Calculated properties

| Formula | Space group | System | Functional | Remark | Result |
|---|---|---|---|---|---|
| rutile (TiO₂) | - | Ru_Ti defect, N↑ − N↓ equivalent to 3 μB at q = +1 and 2 μB at q = 0, higher-lying local minimum at q = +1 | r2SCAN meta-GGA | the carrier changes its orbital on the way; depends on the cell's size; such barriers missed their lab check, and real ones can be far lower | Marcus-theory energy barrier to electron capture, initial charge +1 0.04 eV |
| gas-phase protolysis Ru(CH3)Cp(CO)2 + HI → Ru(CH3)I(CO)2 + CpH | - | - | transition-state theory with Eckart tunneling on PBE0-D3(BJ)//ωB97X-D3(BJ) | the same calculation in ωB97M-V missed its lab check on rates | log10 of the high-pressure-limit rate constant (cm³ molecule⁻¹ s⁻¹) at 100 °C -28.0; log10 of the high-pressure-limit rate constant (cm³ molecule⁻¹ s⁻¹) at 200 °C -25.0; log10 of the high-pressure-limit rate constant (cm³ molecule⁻¹ s⁻¹) at 300 °C -23.0; log10 of the high-pressure-limit rate constant (cm³ molecule⁻¹ s⁻¹) at 400 °C -21.6 |
| SiO₂ on a Si(001) substrate (model #2) | - | Si dangling bond (backed by three Si, a model of the Pb1 centre) near the interface, 1.1 Å into the Si from interface 2, total charge 0, reaction: Si• + H2O → Si-OH + H | LC-ωPBE + transition-state theory with a kT/h prefactor | one path at one site in one model; the released atom ends up bonded, not free; not checked against measurements | log10(k_forward [s⁻¹]), ZPE included, at 125 °C 0.8; log10(k_forward [s⁻¹]), ZPE included, at 400 °C 6.0; log10(k_rev/s⁻¹) with zero-point energy correction at 125 °C 1.9; log10(k_rev/s⁻¹) with zero-point energy correction at 400 °C 6.6 |
| GaSb | F-43m, #216 | B_Ga substitutional defect at a 30° Shockley partial with Ga core, Burgers vector 1/6⟨112⟩, line along ⟨110⟩, glide plane (111), core structure: glide set, with its core atoms paired along the line, one defect per 17.3 Å of line | HSE06 on r²SCAN geometries | the same calculation in r2SCAN missed its lab check in Si; an electronic state is unsure | defect–dislocation binding energy for q = 0, positive for attraction 0.36 eV |
| beta-Ga₂O₃ | - | Be_Ga-Si_Ga pair, net charge +1, spin state S = 1/2, lattice sites: Ga (4 × O, d_avg = 1.84 Å) and Ga (4 × O, d_avg = 1.84 Å), symmetry ~Cs | PBEsol on HSE06 geometries | - | total net spin on beryllium atoms -0.01 electrons; total net spin on gallium atoms -0.01 electrons; total net spin on oxygen atoms 1.02 electrons; total net spin on silicon atoms 0.00 electrons |
| heavily Ge-doped InN (P6₃mc) at a doping level of 4.5×10²⁰ cm⁻³ (1.39% of In replaced) | - | periodic dopants in charge state q = 0, undoped lattice parameters from r2SCAN, w/o SOC | r2SCAN meta-GGA | not checked against measurements | doping-induced shift of the lowest sublevel of the split valence band edge -0.285 eV; spectral weight carried by the lowest component of the split valence band maximum 8 %; doping-induced shift of the second-lowest sublevel of the split valence band edge 0.000 eV; VBM spectral weight (second split component from the bottom) 90 % |
| amorphous In-Ga-Zn-O (In:Ga:Zn = 1:4:1) | - | Zn atom (bonded to 4 O; to 5 O without the defect; 2.21 Å from the defect) at an O vacancy (charge 0; the missing O was bonded to 2 Ga and 1 Zn; nearest metals Ga at 1.5 Å, Ga at 1.6 Å, Zn at 2.2 Å, Zn at 3.6 Å and Zn at 3.6 Å) | LAK on r²SCAN geometries | such values missed their lab check; a learned potential made the glass | nuclear quadrupole coupling constant C_Q of ⁶⁷Zn 21.5 MHz |
| ordinary Si–O bond near the interface between the SiO₂ film and Si₀.₅Ge₀.₅(001) strained to match Si | - | 0.6 Å into the Si0.5Ge0.5 from interface 1, total charge 0, reaction: Si-O + NH3 → Si-NH2 + H-O | HISS | one path at one site in one model; the bonds that change differ from those named; not checked against measurements | initial-state energy, EIS, with the lone neutral site and NH₃ in the gas phase as the energy zero 0.53 eV; apparent reaction barrier measured from the isolated neutral site and gaseous NH₃ 2.29 eV; final-state energy on the reaction path, measured from the unreacted neutral site and isolated NH₃ 1.97 eV |
| MoP | P-6m2, #187 | one B atom captured by the Mo monovacancy, B neighbouring 3 P and 3 Mo, vacancy creation included, B from B₂H₆ precursor giving off H₂, Mo removed to its elemental phase | r2SCAN meta-GGA | not checked against measurements | energy of solution ΔE_sol (ZPE not included) 4.07 eV; ZPE-corrected solution energy 3.72 eV |
| CoSi₂ | Fm-3m, #225 | isolated [110] nanowire with a diameter of 1.94 nm, made, modeled as a periodic Co₃₀Si₅₉ cell of 89 atoms | r2SCAN meta-GGA | - | proportion of bulk bonds up to 2.76 Å long missing from the unrelaxed as-cut structure 12 %; fraction of undercoordinated atoms in the ideal bulk-cut structure 42 % |
| heavily doped AlP (F-43m) with 1.56% substitution of Al by Zn ([Zn] = 3.8×10²⁰ cm⁻³) | - | periodic dopants in charge state q = 0, undoped lattice parameters from r2SCAN, w/o SOC | TASK on r²SCAN geometries | not checked against measurements | VBM shift upon doping, with host-core alignment 0.104 eV; Bloch spectral weight of the VB edge 81 %; Zn character of the VBM 4.2 %; shift of the conduction band minimum on doping, referenced to the host atomic cores 0.037 eV; conduction-band-edge spectral weight after doping 99 %; percentage contribution of zinc to the conduction band minimum (CBM) 0.5 % |
| a free-standing (101) film of 6 cation layers cut from tetragonal (P42/nmc) HfO2 | - | indexed on a 3.6 × 3.6 × 5.2 Å cell, with 2 H2O taken up on each face, doped with 2 Y for Hf and 1 O vacancy per 45 Å² cell, dopants in the second cation layer at the face with the lower vacuum level before doping | r²SCAN+rVV10 | not checked against measurements; sensitive to the arrangement of H | mean change on doping in the bond vectors of cation layer 1, counted from the face with the higher vacuum level before doping 0.01 Å; mean change on doping in the bond vectors of cation layer 2, counted from the face with the higher vacuum level before doping 0.02 Å; mean change on doping in the bond vectors of cation layer 3, counted from the face with the higher vacuum level before doping 0.04 Å; mean change on doping in the bond vectors of cation layer 4, counted from the face with the higher vacuum level before doping 0.14 Å; mean change on doping in the bond vectors of cation layer 5, counted from the face with the higher vacuum level before doping 0.47 Å; mean change on doping in the bond vectors of cation layer 6, counted from the face with the higher vacuum level before doping 0.51 Å |
| amorphous In-Ga-Zn oxide (In:Ga:Zn = 3:2:1) | - | Ga atom (bonded to 4 O; 3.23 Å from the defect) at an O vacancy holding one H (charge +1; as H on metal; the missing O was bonded to 1 In, 1 Ga and 1 Zn; nearest metals Ga at 1.7 Å, In at 2.0 Å, Zn at 3.2 Å, Ga at 3.2 Å and In at 3.7 Å) | r2SCAN meta-GGA | not checked against measurements; a learned potential made the glass; includes a lasting rearrangement of the glass; without the cell's charged background, about 0.2 eV higher per unit of positive charge; with the core hole its sign may differ | initial-state chemical shift of the Ga 1s binding energy from its mean in the defect-free film -0.55 eV; initial-state gallium 1s core-electron binding energy minus that of the same atom without the defect -0.42 eV |
| monoclinic HfO₂(001) sandwiched between Ti₃AlC(001) electrodes | - | Ti atom (bonded to 3 O at 2.17 to 2.39 Å, 2 Al at 2.59 to 3.01 Å and 1 Ti at 3.33 Å; 3.2 Å from the defect's centre; 1.0 Å outside the electrode's outer plane) at F on C's site (2.1 Å into the electrode from the electrode's outer plane) in a stack | PBEsol ΔSCF on r²SCAN geometries | atoms' shifts narrowly missed their lab check; one small model of the interface; includes a wider rearrangement of the stack; the stack's own moments are left out | Ti 2p core-level shift relative to the same atom in the defect-free structure 0.18 eV; initial-state component of the Ti 2p CLS vs. the same atom in the defect-free cell 0.41 eV; ΔEB^final(Ti 2p), screening term only, vs. the same atom without the defect -0.23 eV |
| added Zn atom in a-W₄N | - | geometry-optimized from the largest cavities, site average | PBEsol on r²SCAN geometries | the same calculation in r2SCAN missed its lab check; a learned potential made the glass; single hops understate the barrier to diffusion | smallest single-jump activation barrier 1.94 eV; solution energy at the saddle point of the lowest-barrier hop, relative to bulk Zn 2.72 eV |
| reaction Cu(cod)* → Cu(cyclo[CH2CH2CHCHCH2CHCHCH])* + H* on Al/Cu-terminated θ-CuAl2(101) | - | cod: 1,5-cyclooctadiene | harmonic transition-state theory on r²SCAN+rVV10//rev-vdW-DF2 | the same calculation in rev-vdW-DF2 missed its lab check on barriers | log10 of the rate constant of the forward reaction in s⁻¹ at 200 °C 4.4; log10 of the rate constant of the forward reaction in s⁻¹ at 300 °C 5.7; log10 of the rate constant of the forward reaction in s⁻¹ at 400 °C 6.7; lg(k_rev/s⁻¹) at 300 °C, site-normalised, unit coverages 3.9 |
| aqueous cleavage of the Si-N bond of Si(SiH3)2(NH2)-NHSiH3 (a cluster model of silicon-rich nitride) by F⁻ | - | associative attack at 1 molar etchant, with 3 more water molecules included explicitly | B3LYP-D4/C-PCM | this method missed its lab check; rough, as its top isn't a saddle; ωB97M-V's Si-N barriers are far below those from measured etch rates | ΔG at 25 °C from the lower to the upper of the two points defining the ωB97M-V barrier 90.8 kJ mol⁻¹ |
| SiH₃N(CH₃)₂(ads) → SiH₂N(CH₃)₂(ads) + H(ads) on Mo₃Si(110) (Si termination, F precoverage 14.8 nm⁻²) | - | slab cell with a surface area of 1.35 nm² | r²SCAN+rVV10//rev-vdW-DF2 | the same calculation in rev-vdW-DF2 missed its lab check on clean surfaces' barriers; the surface itself rearranges; counts from the reactant's rearranged layer; the top may be too high, as its layer is in a higher form than the reactant's; may include a further rebuilding of the surface; the saddle is mainly another motion than the bond's breaking; it binds differently on the clean surface | transition-state energy relative to that on the clean surface, both referenced to the gas phase 2.42 eV |
| bare MgO(100) surface | - | band of the antisymmetric C-H stretch of CH3 bonded to Mg and Si (mixed with the antisymmetric C-H stretch of CH3 bonded to Si; 2 modes per cell) at the reacting site after the step SiMe3(NMe2) → SiMe3* + NMe2*, 1.4 nm² per periodic cell | rev-vdW-DF2 | the product may have lower forms | avg. bond length (stretching bonds) 1.105 Å |
| Co | P6₃/mmc, #194 | freestanding 1.19 nm (0001) film, slab of 6 atomic layers, ordered H adlayer (9.6 atoms/nm²) on the top surface | RPBE on rescaled PBEsol geometries | this method missed its lab check on elements' work functions | (Φ_top + Φ_bottom)/2 4.77 eV |
| amorphous In-Ga-Zn-O (In:Ga:Zn = 10:1:1) | - | O atom (bonded to 4 In at 2.13 to 2.28 Å) (the higher in coupling of 2 such), defect-free quenched configuration #6 | r²SCAN with semicore states | such values missed their lab check; a learned potential made the glass | C_Q(¹⁷O) 1.41 MHz |
| MoCl₄* → MoCl₃* + Cl* on Mo(321) already carrying 7.2 × 10¹⁴ CO/cm² | - | slab cell with a surface area of 1.11 nm² | rev-vdW-DF2 | this method missed its lab check on clean surfaces' barriers; the layer rearranges into a higher form than its reference, and a lower one may exist; only an estimate, as no saddle converged; further bonds break past the saddle | activation energy from the adsorbed reactant 0.64 eV; transition-state energy relative to the gas-phase reactant -3.27 eV; transition-state energy relative to that on the clean surface, both referenced to the gas phase 2.64 eV |
| ferroelectric LiTaO₃ | - | Pt_Li defect | r2SCAN meta-GGA | - | dNN(Pt–O) at q = +6 1.93 Å; off-center displacement of Pt (charge state +6) 0.30 Å; dNN(Pt–O) at q = +5 1.92 Å; off-center displacement of Pt (charge state +5) 0.28 Å; dNN(Pt–O) at q = +4 1.95 Å; off-center displacement of Pt (charge state +4) 0.26 Å |
| the third intermediate in the aqueous cleavage of the Si-N bond of Si(NH2)2-NH in the ring Si(NH2)2NH(SiH2NH)3 (a cluster model of silicon nitride) by F⁻ | - | 3 further explicit waters, etchant at 1 mol/L, associative path; at this point: adduct | B3LYP-D4/C-PCM | - | distance between the central Si and the leaving N 2.064 Å; Si–F distance to the incoming group 1.726 Å; angle θ between the newly formed bond and the bond to the leaving group (LG) 179 ° |